amorphous silicon lanthanum magnesium oxynitride (Si$_{0.7}$La$_{0.16}$Mg$_{0.14}$O$_{0.532}$N$_{0.832}$) by DFT (r2SCAN) (remark: a learned potential made the glass) => total dielectric constant (electronic + ionic) 12.1
a-Te$_{0.46}$Se$_{0.3}$Sb$_{0.19}$Ag$_{0.05}$ by r2SCAN+rVV10 (remark: a learned potential made the glass) => mass density (ρ) 5.691 g/cm3, E-modulus 22.1 GPa, mean coordination number 2.63, average bond length d$_{avg}$ 2.752 angstrom, formation energy E$_{f}$ -0.00490 eV per atom
Co$_{0.68}$Nb$_{0.16}$P$_{0.16}$ metallic glass by DFT (r2SCAN) (remark: a learned potential made the glass) => mass density (ρ) 8.356 g/cm3, mean coordination number 12.2, average bond length d$_{avg}$ 2.563 angstrom, formation energy E$_{f}$ -0.153 eV per atom
a-Si$_{0.47}$Na$_{0.28}$B$_{0.25}$O$_{1.46}$ by r2SCAN+rVV10 (remark: a learned potential made the glass) => average bond length d$_{avg}$ 1.865 angstrom, formation energy E$_{f}$ -2.72 eV per atom
amorphous Ge49In15Te36 by r2SCAN with HSE06's shift (remark: a learned potential made the glass) => refractive index at 1550 nm 4.762
cobalt-hafnium-titanium-tungsten metallic glass (60 at.% Co, 20 at.% Hf, 10 at.% Ti and 10 at.% W) by DFT (r2SCAN) (remark: a learned potential made the glass) => mass density (ρ) 11.36 g/cm3, mean coordination number 12.4, average bond length d$_{avg}$ 2.700 angstrom, formation energy E$_{f}$ -0.0310 eV per atom
a-Te$_{0.52}$Ge$_{0.29}$Sb$_{0.19}$ by r2SCAN with HSE06's shift (remark: a learned potential made the glass) => refractive index at 1550 nm 4.883
amorphous Ge23Sb11Se42S24 by r2SCAN+rVV10 (remark: a learned potential made the glass) => mass density (ρ) 3.975 g/cm3, E-modulus 17.3 GPa, mean coordination number 2.58, average bond length d$_{avg}$ 2.389 angstrom, formation energy E$_{f}$ -0.220 eV per atom
a-Al$_{0.55}$Si$_{0.45}$O$_{1.72}$ by r2SCAN+rVV10 (remark: a learned potential made the glass) => mass density (ρ) 2.649 g/cm3, E-modulus 97.6 GPa, average cation coordination 4.19, average bond length d$_{avg}$ 1.716 angstrom, formation energy E$_{f}$ -3.05 eV per atom
a-Ti$_{0.59}$Ta$_{0.36}$Hf$_{0.05}$O$_{2.18}$ by r2SCAN with HSE06's shift (remark: a learned potential made the glass) => calculated E$_{Tauc}$ 4.18 eV, refractive index at 633 nm 2.301
a-Al$_{0.63}$La$_{0.3}$Ti$_{0.07}$O$_{1.53}$ by r2SCAN with HSE06's shift (remark: a learned potential made the glass) => calculated E$_{Tauc}$ 4.78 eV, refractive index at 633 nm 1.842
amorphous silicon calcium oxynitride (Si$_{0.91}$Ca$_{0.09}$O$_{1.184}$N$_{0.484}$) by r2SCAN+rVV10 (remark: a learned potential made the glass) => mass density (ρ) 2.580 g/cm3, E-modulus 113 GPa, average cation coordination 4.18, average bond length d$_{avg}$ 1.772 angstrom, formation energy E$_{f}$ -2.37 eV per atom
a-Zn$_{0.76}$Hf$_{0.24}$O$_{x}$ by r2SCAN with HSE06's shift (remark: a learned potential made the glass) => refractive index at 633 nm 2.005
a-Si$_{0.94}$Mg$_{0.06}$O$_{x}$ by r2SCAN with HSE06's shift (remark: a learned potential made the glass) => calculated E$_{Tauc}$ 7.47 eV, refractive index at 633 nm 1.465
a-In$_{0.5}$Ge$_{0.3}$Si$_{0.2}$O$_{1.75}$ by r2SCAN+rVV10 (remark: a learned potential made the glass) => mass density (ρ) 5.226 g/cm3, E-modulus 88.6 GPa, average cation coordination 4.95, average bond length d$_{avg}$ 1.975 angstrom, formation energy E$_{f}$ -2.01 eV per atom
amorphous silicon boron oxynitride (Si$_{0.72}$B$_{0.28}$O$_{1.009}$N$_{0.567}$) by r2SCAN+rVV10 (remark: a learned potential made the glass) => mass density (ρ) 2.432 g/cm3, E-modulus 111 GPa, average cation coordination 3.70, average bond length d$_{avg}$ 1.616 angstrom, formation energy E$_{f}$ -2.10 eV per atom
a-Se$_{0.59}$As$_{0.23}$Ge$_{0.18}$ by r2SCAN+rVV10 (remark: a learned potential made the glass) => mass density (ρ) 4.286 g/cm3, E-modulus 15.4 GPa, mean coordination number 2.59, average bond length d$_{avg}$ 2.409 angstrom, formation energy E$_{f}$ -0.123 eV per atom
a-Sn$_{0.71}$Ga$_{0.22}$Ge$_{0.07}$O$_{1.89}$ by r2SCAN+rVV10 (remark: a learned potential made the glass) => mass density (ρ) 6.195 g/cm3, E-modulus 119 GPa, average cation coordination 5.56, average bond length d$_{avg}$ 2.026 angstrom, formation energy E$_{f}$ -1.78 eV per atom
amorphous Hf85Ti15 oxide by DFT (r2SCAN) (remark: a learned potential made the glass) => total dielectric constant (electronic + ionic) 20.2
amorphous aluminum silicon zirconium oxynitride (Al$_{0.59}$Si$_{0.22}$Zr$_{0.19}$O$_{1.532}$N$_{0.115}$) by r2SCAN with HSE06's shift (remark: a learned potential made the glass) => calculated E$_{Tauc}$ 5.35 eV, refractive index at 633 nm 1.782
cobalt-hafnium metallic glass (90 at.% Co and 10 at.% Hf) by DFT (r2SCAN) (remark: a learned potential made the glass) => mass density (ρ) 9.916 g/cm3, average bond length d$_{avg}$ 2.564 angstrom, formation energy E$_{f}$ 0.0129 eV per atom
amorphous silicon calcium oxynitride (Si$_{0.94}$Ca$_{0.06}$O$_{0.739}$N$_{0.801}$) by r2SCAN with HSE06's shift (remark: a learned potential made the glass) => calculated E$_{Tauc}$ 5.11 eV, refractive index at 633 nm 1.793
a-Sb$_{0.56}$Te$_{0.44}$ by r2SCAN+rVV10 (remark: a learned potential made the glass) => mass density (ρ) 5.978 g/cm3, E-modulus 23.4 GPa, mean coordination number 2.78, formation energy E$_{f}$ 0.0426 eV per atom
a-Te$_{0.459}$Si$_{0.17}$S$_{0.161}$As$_{0.11}$Sb$_{0.1}$ by a learned potential => mass density (ρ) 4.389 g/cm3, atomic density (N) 29.73 atoms/nm³, mean coordination number 2.664